[PBEsol] Ca3La4 [I4/mmm], (101) surface, 3.7 Å film: calculated band-gap energy = 0.0 eV
[PBEsol] Ti₅Mo [P-1, #2]: V/N = 16 Å³/atom
[HSE06] HfTiSSe₃, two-dimensional structure: E_vac − E_CBM = 5.2 eV
[r²SCAN] Rb₃NiO₂ [P4₂/mnm, #136], (1 0 0) surface, t_film = 6.2 Å: electron work function = 2.1 eV
[LDA] CaPtSiGe2 [I4mm], (100) surface, 17.4 Å film: calculated band-gap energy = 0.0 eV
[vdW-DF2] Mg₃Pb₄Se₇ [C2/m, #12]: calculated Eg^dir = 1.284 eV
[r²SCAN] InGa₄PAs₄ [Imm2, #44], (0 1 0) surface, t_film = 4.0 Å: calculated Eg^dir = 1.571 eV
[PET-OMAD-S (machine-learned potential)] Pt2ZnAu [C2/c]: formation energy from the elements = -0.2 eV/atom
[PBEsol] TaMnPt₂ [I4/mmm, #139], (1 0 0) surface, t_film = 3.9 Å (remark: doubtful): near-Fermi-level density of states (DOS, window half-width ≈ 0.2 eV) = 0.955 states/eV per atom
[HSE06] CdAs2 [I4122], Li substituting for Cd, 1 in 8 (remark: doubtful: it includes the strain energy of another functional's geometry): substitution energy E_sub = 0.2 eV
[HSE06] Hg₃Zn₂Te₅ [Imm2, #44], (1 0 0) surface, t_film = 6.7 Å: mean nearest-neighbor separation = 2.683 Å, film thickness t from the outermost nuclear positions = 4.985 Å, shortest interatomic distance = 2.602 Å
[LDA] Sn₄GeSe₁₀ [C2/m, #12], two-dimensional structure, number of layers: 1: VBM depth below vacuum = 6.0 eV
[HISS] Ba4Ta2O9 [P63/m], Ag substituting for Ta, 1 in 4: calculated HOMO-LUMO gap = 3.662 eV
[r²SCAN] Ti₂VO₆ [P4₂/mnm, #136], neutral oxygen vacancy defect (site 2 of 2), cell size N_atoms = 36: net spin magnetisation per cell = 6 μB, maximum site-projected spin moment = 1.413 μB
[PBEsol] VMo₂CrO₆ [R3, #146], neutral molybdenum interstitial, 40-atom host supercell, chemical potentials taken from the elemental phases: formation enthalpy = 2.2 eV
[PBEsol] Zr₂Ni₂In [Cmmm, #65], (1 1 0) surface, t_film = 15.0 Å: electron work function = 3.7 eV
[r2SCAN+D3(BJ)] Sn3GeP4 [C2/m]: calculated density = 4.518 g cm⁻³, mean nearest-neighbor separation = 2.435 Å, a-axis length = 13.32 Å, lattice constant b = 7.693 Å, length of lattice vector c = 9.101 Å, β angle of the conventional unit cell = 119.4 deg
[HSE06] Mg2Pd3As2 [C2/m] (remark: doubtful: it includes the strain energy of another functional's geometry): formation energy from the elements = -0.7 eV/atom
[vdW-DF3-opt1] LiNbO3-type magnesium titanate, (11-20) surface, t_film = 5.1 Å: E_vac − E_CBM = 3.4 eV
[HSE06] Hg₂InSe [C2/m, #12], (0 1 0) surface, t_film = 10.2 Å (remark: doubtful: it includes the strain energy of another functional's geometry): surface energy γ = 0.3 J m⁻²
[optB88-vdW] 1T-titanium disulfide, selenium dopant on a titanium site, 1 of 9 replaced (remark: doubtful: it includes the strain energy of another functional's geometry): substitution energy E_sub = 5.2 eV
[r²SCAN] Co₂NiCuAl₄ [Amm2, #38], gallium dopant on an aluminum site (site 1 of 2), 1 of 16 replaced: substitution energy E_sub = 0.6 eV
[HSE06] kesterite-type Ag₂ZnGeSe₄, arsenic dopant on a selenium site, 1 of 16 replaced: a-axis length = 6.018 Å, length of lattice vector c = 11.09 Å, average bond length at the dopant site (4 nearest neighbors) = 2.508 Å, relative change in mean atomic volume = -0.164 %
[LDA] Ag4Al3 [R3m], (11-20) surface, 5.8 Å film: electron work function = 4.3 eV